Calculated properties

reaction Mo((CH3)3CN)(N(CH3)2)* → Mo((CH3)3CN)* + N(CH3)2* on Si-terminated Mo3Si(110) by rev-vdW-DF2 (remark: this method missed its lab check) -> activation energy from the adsorbed reactant 1.01 eV
the gas-phase reaction AlH2Ph → AlH + C6H6 by ωB97M-V//PBE0-D3(BJ) (remark: not checked against measurements) -> reaction enthalpy change, ΔH_rxn (298 K) 117.8 kJ/mol, reaction Gibbs free energy at 298 K and 1 bar 83 kJ/mol, reaction Gibbs free energy at 500 K and 1 bar 59 kJ/mol, reaction Gibbs free energy at 700 K and 1 bar 36 kJ/mol
hydrogenated amorphous silicon carbide (SiC:H) with 42% H (modelled as Si40C44H60), reaction Si-H + NH3 → Si-NH2 + H2 of one molecule with one Si-H bond, at one 1.49 Å bond picked as typical, with the attacked Si bonded to 1 H, 2 C and 1 Si, and the leaving H to 1 Si by transition-state theory on r²SCAN+rVV10 (remark: not checked against measurements; the glass is a bond-switching model; may be several orders of magnitude too high; no tunnelling or back reaction) -> log10 of the rate constant in s⁻¹ from the pre-reaction complex at 25 °C -20.0, log10 of the reaction rate per bond in s⁻¹ at 25 °C, in equilibrium with the gas at 1 bar -25.2
unimolecular decomposition RuF2(NH2)⁻ → F + RuF(NH2)⁻ in vacuum by ωB97M-V//ωB97X-D3(BJ) (remark: not checked against measurements) -> ΔE of dissociation at 0 K 4.38 eV
amorphous indium zinc oxide with an atomic In:Zn ratio of 1:5, O atom (bonded to 4 Zn at 1.89 to 2.02 Å), quenched structure 2, no defects by LAK on r²SCAN geometries (remark: such values missed their lab check; a learned potential made the glass) -> ¹⁷O quadrupole coupling constant (C_Q) -1.42 MHz
alpha-quartz silicon(IV) oxide, interstitial hydrogen (H_{i}), total magnetic moment 0 μB for q = +1 and 1 μB for q = 0 by DD-r²SCAN (remark: one charge is never the lowest (negative U); such values missed their lab check) -> Franck–Condon energy EFC in final charge state +1, from the ground-state geometry of initial charge state 0 5.86 eV
gaseous InF2Cl, name: chlorodifluoroindium by ωB97M-V//ωB97X-D3(BJ) -> Cl 3p weight in the hole orbital created by vertical ionization 93 %, F 2p weight in the hole orbital created by vertical ionization 5 %, RMS radius of the orbital vacated by vertical ionization 1.3 Å
chlorine-passivated Si(100)-2×1 surface with a single Cl on every dimer atom, surface Si atom (bonded to Cl and 2 Si, and to C of the adsorbate; 1.8 Å below the adsorbate-free surface's top heavy atom) beside reacted MeCHO (inserted into a surface Si-Si bond), surface coverage 0.85 nm⁻² by r²SCAN ΔSCF on r²SCAN+rVV10 geometries (remark: other products may be lower) -> BE(Si 2p3/2) relative to E_vac of the surface prior to adsorption (single-line experimental calibration) 105.78 eV, ΔBE(Si 2p3/2) vs. the substrate peak 0.85 eV, initial-state term of ΔEB(Si 2p3/2) relative to the substrate line 0.41 eV, screening component of the substrate-referenced silicon 2p3/2 binding-energy shift 0.44 eV
surface dissociation step C2H6(ad) → 2 CH3(ad) on RhAl(110), Al/Rh termination by RPBE//rev-vdW-DF2 -> apparent activation energy relative to the gas-phase reactant 2.95 eV
pristine C54-TiSi2(001), bis(tert-butylimido)bis(dimethylamido)molybdenum adsorbed, 1.57 nm² surface unit cell by transition-state theory on optB88-vdW//r²SCAN+rVV10 (remark: not checked against measurements; includes a rearrangement of the surface; the adsorbed molecule has a nearly broken bond; the slab has a lower form) -> activation energy for molecular desorption from the Arrhenius equation at 250 °C 3.54 eV, common logarithm of k_des in s⁻¹ for the molecularly adsorbed species leaving intact at 150 °C -17.6, common logarithm of k_des in s⁻¹ for the molecularly adsorbed species leaving intact at 250 °C -9.5, common logarithm of k_des in s⁻¹ for the molecularly adsorbed species leaving intact at 350 °C -4.0, common logarithm of k_des in s⁻¹ for the molecularly adsorbed species leaving intact at 450 °C -0.1
InGaZnO4 (P2/m), Sn on Ga's site next to a vacancy of O, with its cations ordered, in its lowest form at each charge by r2SCAN (remark: not checked against measurements) -> V_rel (q = +1, EF = VBM) 4.5 Å3, Ω_rel for q = +1 with EF at the conduction-band minimum 7.6 Å3, strain derivative of the defect formation energy, dE_f/dε, for biaxial tension in the (001) plane, q = +1, EF at the VBM 116 meV/%, strain sensitivity of the charged-state formation energy at the VBM, q = +1, uniaxial tensile stress along [100], signed per unit tensile strain 34 meV/%
w-Al0.75Sc0.25N:Y with Y at 8.33% of cation sites, (0001) epitaxial film, +2% biaxial strain, alloy modeled by one Al32Sc12Y4N48 SQS by r²SCAN+rVV10 (remark: this method missed its lab check) -> ε∞,⊥ 5.07, high-frequency dielectric constant parallel to the c axis 5.29
unsupported (201) nanosheet comprising 7 cationic layers of antipolar Pbca-Hf0.5Zr0.5O2, indices in the a, b, c = 10.0, 5.2, 5.1 Å setting, Hf/Zr alternating plane by plane, adsorbate-free by one-shot HSE06 on r²SCAN+rVV10 orbitals and geometries (remark: not checked against measurements) -> surface energy per unit area (mean of both faces) 1.50 J/m2, relative energy ΔE referenced to monoclinic P21/c bulk 555.6 meV per cation, polymorph energy of the bulk from which the slab was cut, measured from the monoclinic (P21/c) bulk 54.8 meV per cation
freestanding corundum-type Al2O3 (α phase, R-3c) nanosheet with (01-12) faces and a thickness of 8 cation layers, top and bottom surfaces each with 2 H2O added per 24 Å², Miller indices of the 4.8 × 4.8 × 13.0 Å cell by one-shot HSE06 on r²SCAN+rVV10 orbitals and geometries (remark: not checked against measurements; sensitive to the arrangement of H; the k-mesh can miss a band edge) -> energy from the valence band maximum to the vacuum level (average of both surfaces) 7.57 eV, mean electron affinity of the two faces 0.70 eV, computed E_gap (counting any surface states) 6.87 eV
the 180° domain wall on (11-20) in wurtzite ZnS, the armchair inversion boundary, at +2% biaxial strain across the polar axis by r2SCAN (remark: not checked against measurements) -> areal energy density of the domain wall 152.2 mJ/m², domain-wall sideways-motion barrier per unit area (entire wall advancing one step) 117.1 mJ/m², ΔP between the adjacent domains 121.1 μC/cm2
gas-phase dissociation SiMeCl2⁺ → SiMeCl⁺ + Cl by ωB97M-V//ωB97X-D3(BJ) (remark: not checked against measurements) -> ΔE of dissociation at 0 K 4.68 eV